Computed values

Sc₃Si₅ on AlAs(001) by r²SCAN → interface energy 0.363 J/m²
CuBS₂(101) (I-42d) covered by Al₂O₃(01-12) (R-3c) by r2SCAN+rVV10 → work of separation 0.766 J/m², shortest distance across 1.39 Å, interface dipole -1.07 eV
YSc2Te3 [P63/mmc] by r2SCAN+rVV10 → largest atomic moment 0.43 μB, magnetisation 0.14 T, size of the spin polarisation at Fermi level 18 %, lead of parallel spins over the best other order 6 meV per magnetic atom
Y3Ni2IrAl3 [P-62m] by r²SCAN → energy of formation -0.70 eV/atom
PbFI/ZrSeS vdW heterojunction by r2SCAN+rVV10 with HSE06 band edges → electron barrier from the lower sheet into the upper 0.666 eV
SrBr₂(100) (P4/n) covered by BeO(10-10) (P6₃mc) by r2SCAN+rVV10 → work of separation 0.620 J/m², shortest distance across 2.29 Å, interface dipole -0.945 eV
AlInP₂(100) (P-4m2) [zincblende (110)] covered by CaF₂(110) (Fm-3m) by r2SCAN+rVV10 → work of separation 1.30 J/m², shortest distance across 1.80 Å, interface dipole -2.55 eV
ScPd₃(100) (Pm-3m) on top of GaN(100) (F-43m), lattice match 2 by r2SCAN+rVV10 with HSE06 band edges (remark: this method failed a lab check: a barrier's change between two metals on one substrate) → electron barrier 1.16 eV, hole barrier 1.84 eV
film of NaCl(100) (Fm-3m) on MoSe₂(0001) (P6₃/mmc) by r2SCAN+rVV10 with HSE06 band edges → valence offset (film less substrate) -2.22 eV, conduction offset (film less substrate) 3.06 eV
P42/mnm MgF2(100) on Fd-3m La2Zr2O7(110) by r2SCAN+rVV10 → work of separation 0.619 J/m², shortest distance across 1.91 Å, interface dipole 0.886 eV
Ti3Si [Pnma] by r²SCAN → density 4.32 g/cm³, energy above competing phases 72 meV/atom, cohesive energy 5.14 eV/atom, states at Fermi level 0.81 per eV per atom
BaTe₃(100) (P-42₁m) covered by RbF(100) (Fm-3m), lattice match 2 by r2SCAN+rVV10 → work of separation 0.143 J/m², shortest distance across 3.24 Å, interface dipole -0.349 eV
Fe₂LaRaO₅ [Pmma] by r2SCAN+U → volume 14.2 Å³/atom
Bi₂S₃(100) (Pnma) covered by Sb₂S₃(100) (Pnma) by r2SCAN+rVV10 → work of separation 0.517 J/m², shortest distance across 3.26 Å, interface dipole 0.00176 eV
AlN(11-20) (P6₃mc) covered by Ta₄AlC₃(0001) (P6₃/mmc), lattice match 3 by r2SCAN+rVV10 → shortest distance across 2.26 Å, interface dipole 1.48 eV
AlN(10-10) (P6₃mc) covered by YGe(001) (Cmcm) by r2SCAN+rVV10 (remark: this method failed a lab check: work of separation) → work of separation 1.80 J/m²
WN(10-10) (P-6m2) on top of GeO₂(100) (P4₂/mnm) by r2SCAN+rVV10 with HSE06 band edges (remark: this method failed a lab check: a barrier's change between two metals on one substrate) → electron barrier 0.0322 eV, hole barrier 3.72 eV
AlRe₆Zr₆Si₅ [P-6] by r²SCAN → volume 16.2 Å³/atom
Hf₆BSb₂(11-21) slab [P-62m] by r²SCAN → surface energy 1.84 J/m2
TbZn(110) (Pm-3m) on top of GaN(11-20) (P6₃mc) by r2SCAN+rVV10 with HSE06 band edges (remark: this method failed a lab check: a barrier's change between two metals on one substrate; 4f levels left out) → electron barrier 1.12 eV, hole barrier 2.08 eV
film of LiI(100) (Fm-3m) on CaMg₂As₂(10-11) (P-3m1) by r2SCAN+rVV10 with HSE06 band edges → valence offset (film less substrate) -2.31 eV, conduction offset (film less substrate) 0.807 eV
film of KLaO₂(0001) (R-3m) on HfO₂(111) (Fm-3m) by r2SCAN+rVV10 with HSE06 band edges → valence offset (film less substrate) 4.36 eV, conduction offset (film less substrate) 4.05 eV
ZrTe [P-6m2], (11-20) surface by r²SCAN → work function 3.65 eV
PtSTe on WSe2 by r2SCAN+rVV10 with HSE06 band edges → electron barrier from the lower sheet into the upper -0.240 eV